We ran DFT-PBEsol on a neutral Y-on-Zn antisite in YHf2Zn6 (P6/mmm) (27-atom cell, from the pure elements) and found that its energy of formation is 2.28 eV.

We ran r2SCAN+D4 on a neutral Cd vacancy (site 2 of 2) in Mg3Cd3Zn2Se8 (P-4) (32-atom cell, from the pure elements) (remark: doubtful: it includes the strain energy of another functional's geometry) and found that its energy of formation is 4.00 eV.

When the neutral niobium vacancy (VNb) (site 2 of 4) in Nb₁₅Ru (No. 221) (Nb-rich limit, 32-atom supercell) is calculated with DFT (r2SCAN), the energy of formation is 2.21 eV.

We ran mBEEF on the neutral nitrogen vacancy (VN) (next to 1 Al and 3 Ga) in GaAl₃N₃As (No. 156) (32-site supercell, all Δμ = 0 relative to the elemental phases) (remark: doubtful: it includes the strain energy of another functional's geometry) and found that its energy of formation is 3.71 eV.

When the neutral antimony vacancy (VSb) (site 5 of 8) in In₅Al₃Sb₈ (No. 8) (48-site supercell, all Δμ = 0 relative to the elemental phases) is calculated with DFT-PBEsol (remark: doubtful), the energy of formation is 2.03 eV.

We ran hybrid DFT (HSE06) on a neutral zinc-on-copper antisite (ZnCu) (5-fold site) in La₃Cu₄Zn₇ (No. 12) (28-site supercell, all Δμ = 0 relative to the elemental phases) (remark: doubtful: it includes the strain energy of another functional's geometry) and found that its energy of formation is -0.18 eV.

We ran hybrid DFT (HSE06) on a neutral oxygen interstitial defect (Oᵢ) in Hf₅TaC₂ (No. 156) (32-site supercell, all Δμ = 0 relative to the elemental phases) (remark: doubtful: it includes the strain energy of another functional's geometry) and found that its energy of formation is -6.01 eV.

We ran DFT (r2SCAN) on a neutral Sr interstitial in SrPb2F6 (Immm) (36-atom cell, from the pure elements) and found that its energy of formation is -1.02 eV.

We ran PET-OMat-S (machine-learned potential) on a neutral germanium-on-tin antisite (GeSn) (next to 1 Ge and 3 Sn) in Sn₂GeSi (No. 164) (32-site supercell, all Δμ = 0 relative to the elemental phases) and found that its energy of formation is -0.22 eV.

When the neutral cobalt vacancy (VCo) in RhCo₂Al₄ (No. 166) (28-site supercell, all Δμ = 0 relative to the elemental phases) is calculated with DFT (r2SCAN), the energy of formation is 0.48 eV.

When the neutral tin vacancy (VSn) (site 2 of 3) in AgSn₅ (No. 69) (Sn-rich limit, 24-atom supercell) is calculated with rev-vdW-DF2 (remark: doubtful: it includes the strain energy of another functional's geometry), the energy of formation is 0.22 eV.

When a neutral magnesium-on-palladium antisite (MgPd) (site 3 of 4) in Mg₂Pd₉In (No. 123) (24-site supercell, all Δμ = 0 relative to the elemental phases) is calculated with r2SCAN-L (remark: doubtful: it includes the strain energy of another functional's geometry), the energy of formation is -0.86 eV.

When a neutral Sn vacancy in Cu2ZnSnSeTe3 (Cm) (32-atom cell, from the pure elements) is calculated with mBEEF (remark: doubtful: it includes the strain energy of another functional's geometry), the energy of formation is 2.41 eV.

We ran hybrid DFT (HSE06) on a neutral native potassium interstitial (Kᵢ) in RbK₂LaBr₆ (No. 146) (40-site supercell, all Δμ = 0 relative to the elemental phases) (remark: doubtful: it includes the strain energy of another functional's geometry) and found that its energy of formation is 0.49 eV.

When a neutral Zn-on-Bi antisite (site 1 of 2) in Sr8ZnBi5 (I-4) (28-atom cell, from the pure elements) is calculated with DFT-PBEsol, the energy of formation is 2.57 eV.

When a neutral Ag vacancy in YAgS2 (C2/m) (32-atom cell, from the pure elements) is calculated with TM (remark: doubtful: it includes the strain energy of another functional's geometry), the energy of formation is 0.94 eV.

When a neutral copper-on-indium antisite (CuIn) in Au₄Cu₃In (No. 12) (32-site supercell, all Δμ = 0 relative to the elemental phases) is calculated with BEEF-vdW (remark: doubtful: it includes the strain energy of another functional's geometry), the energy of formation is -0.13 eV.

We ran DFT (r2SCAN) on the neutral indium vacancy (VIn) (6-fold site) in Pd₃In₂S₂ (No. 166) (28-site supercell, all Δμ = 0 relative to the elemental phases) and found that its energy of formation is 1.53 eV.

We ran rVV10 on the neutral calcium vacancy (VCa) (8-fold site) in Ca₃Cu₂O₄Br₂ (No. 139) (33-site supercell, all Δμ = 0 relative to the elemental phases) and found that its energy of formation is 6.68 eV.

We ran r2SCAN+SOC on a neutral aluminum-on-lanthanum antisite (AlLa) in La₂CuZn₄Al₃ (No. 115) (30-site supercell, all Δμ = 0 relative to the elemental phases) (remark: doubtful: it includes the strain energy of another functional's geometry) and found that its energy of formation is 3.52 eV.

When a neutral native zinc interstitial (Znᵢ) in Hf₂Au₈Zn (No. 12) (33-site supercell, all Δμ = 0 relative to the elemental phases) is calculated with hybrid DFT (HSE06) (remark: doubtful: it includes the strain energy of another functional's geometry), the energy of formation is 0.47 eV.

We ran BLYP on a neutral native gold interstitial (Auᵢ) in La₂AuGe (No. 123) (32-site supercell, all Δμ = 0 relative to the elemental phases) (remark: doubtful: it includes the strain energy of another functional's geometry) and found that its energy of formation is 1.72 eV.

When a neutral Se interstitial in W3MoS7Se (Pm) (24-atom cell, from the pure elements) is calculated with r2SCAN+rVV10 (remark: doubtful: the cells may differ in a second way, such as a distortion that only some of them made, so their differences needn't come from the stated change), the energy of formation is 2.87 eV.

When the neutral silicon vacancy (VSi) (site 5 of 5) in Si₄C (No. 44) (C-rich limit, 30-atom supercell) is calculated with DFT (LDA) (remark: doubtful: it includes the strain energy of another functional's geometry), the energy of formation is 2.68 eV.

We ran r2SCAN+rVV10+SOC on a neutral native tin interstitial (Snᵢ) in Y₄InSnC₂ (No. 187) (32-site supercell, all Δμ = 0 relative to the elemental phases) (remark: doubtful: it includes the strain energy of another functional's geometry) and found that its energy of formation is -1.23 eV.

We ran DFT (r2SCAN) on a neutral P-on-In antisite in InGa2P3 (P2) (24-atom cell, from the pure elements) and found that its energy of formation is 2.67 eV.

We ran r2SCAN+rVV10 on the neutral oxygen vacancy (VO) in gold oxychloride (No. 148) (36-site supercell, all Δμ = 0 relative to the elemental phases) (remark: doubtful: it includes the strain energy of another functional's geometry) and found that its energy of formation is 1.92 eV.

When the neutral copper vacancy (VCu) (14-fold site) in Zr₂PdNiCu₂Ga₂ (No. 115) (32-site supercell, all Δμ = 0 relative to the elemental phases) is calculated with DFT (r2SCAN), the energy of formation is 0.17 eV.

When a neutral Au interstitial in NaAuPbSe2 (P-1) (30-atom cell, from the pure elements) is calculated with BLYP (remark: doubtful: it includes the strain energy of another functional's geometry), the energy of formation is 2.13 eV.

We ran rev-vdW-DF2 on a neutral magnesium-on-gold antisite (MgAu) in Mg₃Pt₂Au (No. 123) (54-site supercell, all Δμ = 0 relative to the elemental phases) (remark: doubtful: it includes the strain energy of another functional's geometry) and found that its energy of formation is 0.89 eV.

When a neutral Ga vacancy (site 4 of 6) in Ga6Al2N7P (P3m1) (48-atom cell, from the pure elements) is calculated with PET-OMat-S (machine-learned potential), the energy of formation is 4.69 eV.

When the neutral zirconium vacancy (VZr) in Hf₅ZrN₆ (No. 155) (48-site supercell, all Δμ = 0 relative to the elemental phases) is calculated with DFT (r2SCAN), the energy of formation is 3.57 eV.